When Zr(NMe2)4 adsorbed on fluorinated monoclinic HfO2(-111), with 18.3 F per nm² (coverage 0.76 per nm², intact) is calculated with r²SCAN+rVV10 (remark: the surface is metastable, as it has a lower form; a bond of the surface opens), the deformation energy of the surface is 2.21 eV, the adsorbate strain energy (distortion/interaction analysis) is 1.94 eV, the adsorbate-surface interaction energy E_int at the adsorbed geometry is -6.94 eV and the change in nonlocal dispersion energy on adsorption is -0.99 eV.